DFT results

r2SCAN+rVV10 run on B80H20 glass (1.748 g/cm3) (remark: a learned potential made the glass; the alloy has partly unmixed) finished: harmonic heat capacity at 100 K = 0.191 J/g·K, harmonic heat capacity at 150 K = 0.431 J/g·K, harmonic heat capacity at 200 K = 0.717 J/g·K, harmonic heat capacity at 250 K = 1.00 J/g·K, harmonic heat capacity at 300 K = 1.26 J/g·K, harmonic heat capacity at 400 K = 1.66 J/g·K
r2SCAN+rVV10 run on 49.4SiO2–20.5B2O3–30.1CaO glass (mol%) (remark: a learned potential made the glass) finished: harmonic heat capacity at 100 K = 0.307 J/g·K, harmonic heat capacity at 150 K = 0.460 J/g·K, harmonic heat capacity at 200 K = 0.585 J/g·K, harmonic heat capacity at 250 K = 0.688 J/g·K, harmonic heat capacity at 300 K = 0.774 J/g·K, harmonic heat capacity at 400 K = 0.906 J/g·K
r2SCAN run on amorphous Co71Hf20Zr9 (remark: a learned potential made the glass) finished: harmonic heat capacity at 100 K = 0.184 J/g·K, harmonic heat capacity at 150 K = 0.232 J/g·K, harmonic heat capacity at 200 K = 0.254 J/g·K, harmonic heat capacity at 250 K = 0.266 J/g·K, harmonic heat capacity at 300 K = 0.273 J/g·K, harmonic heat capacity at 400 K = 0.280 J/g·K
r2SCAN+rVV10 run on Ge35As17Se48 glass (remark: a learned potential made the glass) finished: harmonic heat capacity at 100 K = 0.222 J/g·K, harmonic heat capacity at 150 K = 0.269 J/g·K, harmonic heat capacity at 200 K = 0.291 J/g·K, harmonic heat capacity at 250 K = 0.303 J/g·K, harmonic heat capacity at 300 K = 0.310 J/g·K, harmonic heat capacity at 400 K = 0.318 J/g·K
r2SCAN+rVV10 run on 77ZnO–13GeO2–10WO3 glass (mol%) (remark: a learned potential made the glass) finished: harmonic heat capacity at 500 K = 0.525 J/g·K, harmonic heat capacity at 600 K = 0.541 J/g·K
r2SCAN run on glassy Fe69Ni16B15 (remark: a learned potential made the glass) finished: harmonic heat capacity at 500 K = 0.477 J/g·K, harmonic heat capacity at 600 K = 0.484 J/g·K
r2SCAN run on amorphous Mo58Cu23Zr19 (remark: a learned potential made the glass) finished: harmonic heat capacity at 500 K = 0.279 J/g·K, harmonic heat capacity at 600 K = 0.281 J/g·K
r2SCAN+rVV10 run on amorphous Al47Si33Hf20 oxide (remark: a learned potential made the glass) finished: harmonic heat capacity at 500 K = 0.664 J/g·K, harmonic heat capacity at 600 K = 0.700 J/g·K
r2SCAN+rVV10 run on amorphous Hf62Al27La11 oxide (remark: a learned potential made the glass) finished: harmonic heat capacity at 100 K = 0.129 J/g·K, harmonic heat capacity at 150 K = 0.195 J/g·K, harmonic heat capacity at 200 K = 0.248 J/g·K, harmonic heat capacity at 250 K = 0.289 J/g·K, harmonic heat capacity at 300 K = 0.320 J/g·K, harmonic heat capacity at 400 K = 0.359 J/g·K
r2SCAN+rVV10 run on Si90O10 glass (2.385 g/cm3) (remark: a learned potential made the glass) finished: harmonic heat capacity at 100 K = 0.297 J/g·K, harmonic heat capacity at 150 K = 0.460 J/g·K, harmonic heat capacity at 200 K = 0.582 J/g·K, harmonic heat capacity at 250 K = 0.667 J/g·K, harmonic heat capacity at 300 K = 0.727 J/g·K, harmonic heat capacity at 400 K = 0.800 J/g·K
r2SCAN+rVV10 run on B54C46 glass (1.868 g/cm3) (remark: a learned potential made the glass) finished: harmonic heat capacity at 100 K = 0.188 J/g·K, harmonic heat capacity at 150 K = 0.393 J/g·K, harmonic heat capacity at 200 K = 0.615 J/g·K, harmonic heat capacity at 250 K = 0.829 J/g·K, harmonic heat capacity at 300 K = 1.02 J/g·K, harmonic heat capacity at 400 K = 1.33 J/g·K
r2SCAN+rVV10 run on 82.6ZrO2–8.7La2O3–8.7HfO2 glass (mol%) (remark: a learned potential made the glass) finished: harmonic heat capacity at 500 K = 0.481 J/g·K, harmonic heat capacity at 600 K = 0.496 J/g·K
r2SCAN+rVV10 run on amorphous Sn50Si30W20 oxide (remark: a learned potential made the glass) finished: harmonic heat capacity at 100 K = 0.170 J/g·K, harmonic heat capacity at 150 K = 0.248 J/g·K, harmonic heat capacity at 200 K = 0.310 J/g·K, harmonic heat capacity at 250 K = 0.359 J/g·K, harmonic heat capacity at 300 K = 0.398 J/g·K, harmonic heat capacity at 400 K = 0.452 J/g·K
r2SCAN+rVV10 run on 53.2ZnO–40.4SnO2–6.4Ga2O3 glass (mol%) (remark: a learned potential made the glass) finished: harmonic heat capacity at 100 K = 0.192 J/g·K, harmonic heat capacity at 150 K = 0.280 J/g·K, harmonic heat capacity at 200 K = 0.347 J/g·K, harmonic heat capacity at 250 K = 0.396 J/g·K, harmonic heat capacity at 300 K = 0.432 J/g·K, harmonic heat capacity at 400 K = 0.478 J/g·K
r2SCAN+rVV10 run on 62.4ZrO2–15.6Ta2O5–22HfO2 glass (mol%) (remark: a learned potential made the glass) finished: harmonic heat capacity at 500 K = 0.419 J/g·K, harmonic heat capacity at 600 K = 0.433 J/g·K
r2SCAN+rVV10 run on 78HfO2–22ZrO2 glass (mol%) (remark: a learned potential made the glass) finished: harmonic heat capacity at 500 K = 0.349 J/g·K, harmonic heat capacity at 600 K = 0.361 J/g·K
r2SCAN+rVV10 run on Ge42As27Se31 glass (remark: a learned potential made the glass) finished: harmonic heat capacity at 100 K = 0.222 J/g·K, harmonic heat capacity at 150 K = 0.271 J/g·K, harmonic heat capacity at 200 K = 0.294 J/g·K, harmonic heat capacity at 250 K = 0.307 J/g·K, harmonic heat capacity at 300 K = 0.314 J/g·K, harmonic heat capacity at 400 K = 0.321 J/g·K
r2SCAN+rVV10 run on 68.1ZnO–23.8SnO2–8.1In2O3 glass (mol%) (remark: a learned potential made the glass) finished: harmonic heat capacity at 500 K = 0.496 J/g·K, harmonic heat capacity at 600 K = 0.510 J/g·K
r2SCAN+rVV10 run on Sb24Te44Se32 glass (remark: a learned potential made the glass) finished: harmonic heat capacity at 500 K = 0.223 J/g·K, harmonic heat capacity at 600 K = 0.224 J/g·K
r2SCAN+rVV10 run on 84.4HfO2–15.6Lu2O3 glass (mol%) (remark: a learned potential made the glass) finished: harmonic heat capacity at 500 K = 0.310 J/g·K, harmonic heat capacity at 600 K = 0.320 J/g·K
r2SCAN+rVV10 run on Si0.72Ca0.17Mg0.11O0.545N0.784 glass (remark: a learned potential made the glass) finished: harmonic heat capacity at 100 K = 0.227 J/g·K, harmonic heat capacity at 150 K = 0.382 J/g·K, harmonic heat capacity at 200 K = 0.515 J/g·K, harmonic heat capacity at 250 K = 0.627 J/g·K, harmonic heat capacity at 300 K = 0.719 J/g·K, harmonic heat capacity at 400 K = 0.855 J/g·K
r2SCAN+rVV10 run on Ge32Sb16Se31Te21 glass (remark: a learned potential made the glass) finished: harmonic heat capacity at 100 K = 0.200 J/g·K, harmonic heat capacity at 150 K = 0.231 J/g·K, harmonic heat capacity at 200 K = 0.244 J/g·K, harmonic heat capacity at 250 K = 0.251 J/g·K, harmonic heat capacity at 300 K = 0.256 J/g·K, harmonic heat capacity at 400 K = 0.260 J/g·K
r2SCAN+rVV10 run on 77.3SiO2–22.7B2O3 glass (mol%) (remark: a learned potential made the glass) finished: harmonic heat capacity at 100 K = 0.287 J/g·K, harmonic heat capacity at 150 K = 0.436 J/g·K, harmonic heat capacity at 200 K = 0.565 J/g·K, harmonic heat capacity at 250 K = 0.678 J/g·K, harmonic heat capacity at 300 K = 0.775 J/g·K, harmonic heat capacity at 400 K = 0.929 J/g·K
r2SCAN+rVV10 run on amorphous Si95Zr5 oxide (remark: a learned potential made the glass) finished: harmonic heat capacity at 500 K = 0.927 J/g·K, harmonic heat capacity at 600 K = 0.989 J/g·K